DFT results

Q: What does r2SCAN give for Ho5In3 (I4/mcm, No. 140)?
A: The imaginary dielectric function ε2 (interband only) at 0.5 eV is 39, the imaginary dielectric function ε2 (interband only) at 0.75 eV is 39, the imaginary dielectric function ε2 (interband only) at 1 eV is 40, the imaginary dielectric function ε2 (interband only) at 1.25 eV is 33, the imaginary dielectric function ε2 (interband only) at 1.5 eV is 22 and the imaginary dielectric function ε2 (interband only) at 2 eV is 15.

Task: estimate the r2SCAN result for TiPdSn (P63/mmc, No. 194).
Answer: imaginary dielectric function ε2 (interband only) at 3 eV 14 and imaginary dielectric function ε2 (interband only) at 5 eV 9.8

Task: estimate the r2SCAN result for ScPt5B (P4/mmm, No. 123).
Answer: imaginary dielectric function ε2 (interband only) at 3 eV 27 and imaginary dielectric function ε2 (interband only) at 5 eV 11

Task: estimate the r2SCAN result for zirconium monogermanide (Pnma, No. 62).
Answer: imaginary dielectric function ε2 (interband only) at 0.5 eV 68, imaginary dielectric function ε2 (interband only) at 0.75 eV 54, imaginary dielectric function ε2 (interband only) at 1 eV 36, imaginary dielectric function ε2 (interband only) at 1.25 eV 31, imaginary dielectric function ε2 (interband only) at 1.5 eV 24 and imaginary dielectric function ε2 (interband only) at 2 eV 18

Task: estimate the r2SCAN result for YCu2Sn (P63/mmc, No. 194).
Answer: imaginary dielectric function ε2 (interband only) at 0.5 eV 25, imaginary dielectric function ε2 (interband only) at 0.75 eV 30, imaginary dielectric function ε2 (interband only) at 1 eV 22, imaginary dielectric function ε2 (interband only) at 1.25 eV 18, imaginary dielectric function ε2 (interband only) at 1.5 eV 12 and imaginary dielectric function ε2 (interband only) at 2 eV 12

Q: What does r2SCAN+rVV10 give for La6Ge3SeS2 (C2/m, No. 12)?
A: The imaginary dielectric function ε2 (interband only) at 3 eV is 7.6 and the imaginary dielectric function ε2 (interband only) at 5 eV is 7.3.

Task: estimate the r2SCAN result for ScRh3Sn2 (P-3m1, No. 164).
Answer: imaginary dielectric function ε2 (interband only) at 0.5 eV 45, imaginary dielectric function ε2 (interband only) at 0.75 eV 22, imaginary dielectric function ε2 (interband only) at 1 eV 16, imaginary dielectric function ε2 (interband only) at 1.25 eV 15, imaginary dielectric function ε2 (interband only) at 1.5 eV 14 and imaginary dielectric function ε2 (interband only) at 2 eV 13

Task: estimate the r2SCAN result for Cu2Au5Zn (I4/mmm, No. 139).
Answer: imaginary dielectric function ε2 (interband only) at 0.5 eV 83, imaginary dielectric function ε2 (interband only) at 0.75 eV 29, imaginary dielectric function ε2 (interband only) at 1 eV 15, imaginary dielectric function ε2 (interband only) at 1.25 eV 8.3, imaginary dielectric function ε2 (interband only) at 1.5 eV 5.5 and imaginary dielectric function ε2 (interband only) at 2 eV 5.2